| compound | system | method | remark | shortest adsorbate–surface Mo–W distance [Å] |
|---|---|---|---|---|
| MoO2Cl2 adsorbed on bare WC(0001), ending in W | coverage 1.14 per nm², intact | rev-vdW-DF2 | partly dissociated, with a bond stretched by over 18%; at best metastable, as a reacted form is lower in r2SCAN+rVV10 | 2.71 |